Simulation summary

At the HSE06 hybrid DFT level, the neutral tantalum vacancy in TaCuGe in Pnma, #62 (24-atom host supercell) shows a DOS within ~0.4 eV of EF of 0.252 states/eV per atom.

At the HISS level, In substituting for Ga in MgPt5Ga in P4/mmm (1 in 4) shows a DOS within ~0.4 eV of EF of 0.521 states/eV per atom.